W(110)/P21/c-ZrO2(001)/W(110) heterostructure in short circuit, 8 cation planes thick, clamped to the polar phase's lattice, twofold axis a along the polar phase's long axis, bcc W strained to fit the film, abrupt single-domain model by RPBE on r2SCAN+rVV10 geometries (remark: not checked against measurements) -> energy difference ΔE with respect to the equivalent polar-film capacitor -48 meV per formula unit, part of the energy relative to the polar capacitor that comes from the two interfaces and the field 0.22 J/m²
α-cristobalite SiO2(101) with 4.9 single silanols per nm², Zr atom (in C6H17N2OZr; bonded to 2 N and O, and to 2 O of the surface) of the adsorbed product of the step O-Zr(NEtMe)3* + H2O → O-Zr(NEtMe)2(OH)* + HNEtMe (earlier: Zr(NEtMe)4 binds at O-H and loses NEtMe as HNEtMe), coverage 0.61 per nm² by HSE06 ΔSCF on r2SCAN+rVV10 geometries (remark: not checked against measurements; the product may have lower forms; less sure for a transition metal in a compound) -> core-level Zr 3d5/2 binding-energy shift (relative to Zr bonded to 4 N in gaseous Zr(NEtMe)4) 1.18 eV
uncovered (0001) face of cobalt, Si atom (bonded to 3 C and Cl) of intact adsorbed SiMe3Cl, adsorbed at an areal density of 1.19/nm² by r2SCAN ΔSCF on r2SCAN+rVV10 geometries (remark: its lab check passed, but had no case like this; at best metastable, as a reacted form is lower; the hole is probably overscreened in this small cell) -> BE(Si 2p3/2) relative to the Fermi edge with single-line experimental calibration 101.25 eV
amorphous InGaZnO4, O atom (bonded to 1 In and 2 Ga; to 1 In, 2 Ga and 1 Zn without the defect; 2.51 Å from the defect) at an O vacancy (charge +2; the missing O was bonded to 2 In and 1 Ga; nearest metals In at 2.3 Å, Ga at 2.9 Å, In at 3.0 Å, Ga at 3.7 Å and Ga at 3.8 Å) by r2SCAN meta-GGA (remark: not checked against measurements; a learned potential made the glass; without the cell's charged background, about 0.2 eV higher per unit of positive charge; with the core hole its sign may differ) -> ΔEB(O 1s, initial state) with respect to the pristine-film O average 0.58 eV, defect-induced initial-state shift in the O 1s binding energy of the same atom 0.04 eV
amorphous In-Ga mixed oxide with a molar In-to-Ga ratio of 1:1, In atom (with a share of the trapped electrons; neighbours O at 2.06, 2.11 and 2.17 Å; nearest metal In at 2.70 Å; 5.11 Å from the defect) at interstitial H (charge -1; as a hydroxyl; nearest metals In at 2.6 Å, In at 2.7 Å, Ga at 2.8 Å, In at 2.8 Å and In at 3.0 Å) by HSE06 ΔSCF on r2SCAN geometries (remark: not checked against measurements; a learned potential made the glass; the structure isn't a minimum in HSE06; metals trap two of the electrons, and in HSE06 such forms are almost never as stable as charge +1; includes a lasting rearrangement of the glass; without the cell's charged background, about 0.2 eV higher per unit of positive charge) -> In 3d core-level shift (CLS) from the mean In binding energy in the pristine film -1.05 eV
4H-carborundum, F atom occupying a C lattice site (F_C), 4H polytype, charge +3, on the C site with 4 Si at 1.88 to 1.90 Å, atom: C with 4 Si at 1.81 to 1.94 Å, 3.2 Å from the defect by PBEsol ΔSCF on r2SCAN geometries (remark: such values missed their lab check) -> C 1s BE shift referenced to the same crystallographic site in the pristine host 1.42 eV, C 1s binding energy minus its site-averaged value in the defect-free lattice 1.39 eV
amorphous In-Zn mixed oxide with a molar In-to-Zn ratio of 1:5, Zn atom (bonded to 3 O; to 4 O without the defect; 2.83 Å from the defect) at an O vacancy holding two H (charge +2; as one H on metal and a hydroxyl; the missing O was bonded to 1 In and 3 Zn; nearest metals Zn at 1.9 Å, Zn at 2.2 Å, In at 2.3 Å, Zn at 2.8 Å and Zn at 3.1 Å) by r2SCAN meta-GGA (remark: not checked against measurements; a learned potential made the glass; without the cell's charged background, about 0.2 eV higher per unit of positive charge; with the core hole its sign may differ) -> ΔEB(Zn 1s, initial state) with respect to the pristine-film Zn average 1.25 eV, defect-induced initial-state shift in the Zn 1s binding energy of the same atom 0.70 eV
β-Ga2O3 (space group C2/m), As on O's site, on the O site with 3 Ga neighbours at a mean 1.91 Å, net spin 0 μB at charge +1 and 1 μB at charge 0, in a metastable form at charge +1 by HSE06 hybrid DFT (remark: a lower electronic state was found; one charge is never the lowest (negative U); such energies were too low in their lab check) -> vertical excitation energy from the defect level to the CBM, initial charge state 0 3.03 eV
reaction cyclo[C(CH2CH3)(SiCl)CHCHCHCH]* → cyclo[C(CH2CH3)(Si)CHCHCHCH]* + Cl* on Si-terminated NiSi2(111) by r2SCAN+rVV10//rev-vdW-DF2 (remark: the same calculation in rev-vdW-DF2 missed its lab check) -> activation energy from the adsorbed reactant 1.12 eV
reaction CH3C(CH2)CH2* → tmm* + H* on Al-terminated θ-CuAl2(001), tmm: trimethylenemethane by harmonic transition-state theory on r2SCAN+rVV10//rev-vdW-DF2 (remark: the same calculation in rev-vdW-DF2 missed its lab check on barriers) -> lg(k_fwd/s⁻¹) at 200 °C 2.4, lg(k_fwd/s⁻¹) at 300 °C 4.4, lg(k_fwd/s⁻¹) at 400 °C 5.7, log10 of the reverse rate constant in s⁻¹ at 300 °C, per site at unit coverages 1.0
interstitial O near the a-HfO2/a-InGaZn4O7 interface, 7.1 Å into the amorphous InGaZn4O7 from interface 1, bonded to 1 In + 1 O + 1 Zn at charge 0, bonded to 1 Ga + 1 In + 1 Zn at charge -2, Fermi level at the VBM of amorphous InGaZn4O7, against O2 molecules by HSE06 hybrid DFT (remark: one site in one model; the defect moves or rebonds away from this site; not converged with the cell's size; not checked against measurements) -> E_form(q = -2) 4.25 eV
Si–Si cleavage through H3PO4-assisted water attack on SiH(SiH3)(OH)-SiH3 (a molecular model of silicon) in aqueous solution, explicit solvation by 3 further H2O, 1 mol dm⁻³ etchant, direct mechanism involving no adduct, as an alternative to the lowest route found by DLPNO-CCSD(T)/CBS//B3LYP-D4 plus ωB97M-V/SMD solvation (remark: this method missed its lab check) -> activation free energy at 25 °C (largest rise from the reactants or any earlier minimum) 129.3 kJ mol⁻¹
clean TiN(100), reaction [C5H9O2]* + MoO2Cl2 → Cl* + [C5H9O2]MoO2Cl* at a full inhibitor layer of pivalic acid (bound by tBuCOOH → C5H9O2* + ½ H2; 3.9 per nm²), surface cell area 1.78 nm² by rev-vdW-DF2//r2SCAN+rVV10 (remark: not checked against measurements; from a constrained structure, not a true saddle; its electronic state is in doubt; the reference layer relaxed to a lower form) -> apparent barrier (transition state vs. separated reactants) 3.13 eV
diamond cubic Si (space group Fd-3m), Se on Si's site next to interstitial H, net spin 0 μB at charge +1 and 1 μB at charge 0 by r2SCAN meta-GGA (remark: depends on the cell's size; such values missed their lab check) -> spectral width of the emission at T = 0 K (h⁺ capture, initial q = 0) 0.06 eV
amorphous In-Zn oxide (In:Zn = 1:1), Zn atom (bonded to 4 O; to 5 O without the defect; 2.28 Å from the defect) at interstitial H (charge +1; as a hydroxyl; nearest metals Zn at 2.3 Å, Zn at 2.5 Å, In at 2.6 Å, Zn at 2.9 Å and In at 2.9 Å) by r2SCAN meta-GGA (remark: not checked against measurements; a learned potential made the glass; without the cell's charged background, about 0.2 eV higher per unit of positive charge; with the core hole its sign may differ) -> ΔEB(Zn 1s, initial state) with respect to the pristine-film Zn average 0.04 eV, defect-induced initial-state shift in the Zn 1s binding energy of the same atom 0.30 eV
cubic indium sesquioxide, pair made of a N atom occupying an O lattice site and a Si atom occupying an In lattice site (N_O–Si_In), charge +3, C1 symmetry, local vibrational mode: the 3rd highest of 6 by PBEsol at r2SCAN's lattice (remark: its lab check passed, but had no case like this) -> ω_harm 721 cm⁻¹
Rh(CH2CHCHCH2) adsorbed on Rh(211) by optB88-vdW//rev-vdW-DF2 (remark: the same calculation in rev-vdW-DF2 missed its lab check) -> formation energy E_f with respect to solid rhodium and gaseous CH4 and H2 2.36 eV
In-Ga-Zn oxide (amorphous, 2:3:1 metal atomic ratio), Ga atom (bonded to 4 O and 1 H; to 4 O without the defect; 1.83 Å from the defect) at interstitial H (charge -1; as H on metal; nearest metals In at 1.8 Å, Ga at 1.8 Å, Zn at 2.8 Å, Ga at 3.0 Å and In at 3.1 Å) by LAK on r2SCAN geometries (remark: such values missed their lab check; a learned potential made the glass; usually not the lowest form at this charge; the sign means little, as η is near 1) -> ⁷¹Ga quadrupole coupling constant (C_Q) 19.5 MHz
wurtzite GaN co-doped with Li (4.17% of cation sites) and Hf (8.33% of cation sites), fully relaxed, single Ga42Hf4Li2N48 SQS, single domain by HSE06 hybrid DFT (remark: not checked against measurements) -> elastic stiffness C11 323 GPa, elastic stiffness C12 127 GPa, elastic stiffness C13 103 GPa, elastic stiffness C33 333 GPa, elastic stiffness C44 89 GPa
gaseous AlCl3(PH3), name: trichloro(phosphine)aluminium by binary-encounter-Bethe (BEB) theory on Hartree-Fock orbitals with an ωB97M-V threshold (remark: not checked against measurements) -> rate coefficient for ionization by electron impact (Maxwell–Boltzmann distribution, k_BT_e = 2 eV) 2.9e-16 m³/s, rate coefficient for ionization by electron impact (Maxwell–Boltzmann distribution, k_BT_e = 3 eV) 2.9e-15 m³/s, rate coefficient for ionization by electron impact (Maxwell–Boltzmann distribution, k_BT_e = 5 eV) 2.1e-14 m³/s, rate coefficient for ionization by electron impact (Maxwell–Boltzmann distribution, k_BT_e = 10 eV) 1.2e-13 m³/s
clean (0001) facet of Ru, reaction HfCl4 → HfCl3* + Cl* at a full inhibitor layer of pivalic acid (bound by tBuCOOH → C5H9O2* + ½ H2; 3.8 per nm²), less one molecule per cell,, 1.57 nm² supercell, gas pressure 10 Pa by transition-state theory on r2SCAN+rVV10 (remark: not checked against measurements; from a constrained structure, not a true saddle; the inhibitors move aside, over an unknown barrier; the rate leaves out the wait in a deeper state, so may be far too fast; the top may be a constrained point on the way into the layer; with estimated vibrations) -> log10 of the pre-exponential factor for the reaction from the adsorbed state in s⁻¹ at 250 °C 13.0, log10 of the surface reaction rate constant relative to the adsorbed state, k in s⁻¹, T = 250 °C 7.8
atomic Ni adsorbed on Al/Ni-terminated NiAl(110) precovered with 4.3 CN per nm², supercell area of 0.94 nm² by RPBE//rev-vdW-DF2 (remark: the same calculation in rev-vdW-DF2 missed its lab check on clean surfaces; the search may have missed a lower arrangement of the layer) -> formation energy relative to Ni(s) -0.32 eV, change in adsorption energy relative to the clean surface (positive = weaker binding) -1.19 eV
a (001) superlattice of rock-salt MgO and BeO, 7 and 1 cation planes in turn, stress-free, space group P21, pseudocubic axes a ≤ b, single domain at 0 K and fixed strain by r2SCAN+rVV10 with PBEsol's Born charges and ε∞ (remark: not checked against measurements; functionals give different space groups; r2SCAN+rVV10 misses the rise in permittivity seen in real (Be,Mg)O films) -> secant permittivity along the layer normal between ±1 MV/cm 10.9, out-of-plane ΔP at E = 1 MV/cm 0.87 μC cm⁻², stored energy density U at 1 MV/cm along the stacking direction 0.44 J/cm³
GB diffusion of self-interstitial Ru in CsCl-type RuAl along the symmetric Σ5 (210) boundary with tilt axis [001] by r2SCAN meta-GGA (remark: not checked against measurements; the defect's lowest form includes an antisite, and might come apart) -> barrier height for diffusive migration along [001] 0.95 eV, barrier height for diffusive migration along [1-20] 1.95 eV, excess migration barrier over bulk for the easiest direction 0.88 eV, migration barrier in the easiest direction minus the bulk's, plus the segregation energy -1.75 eV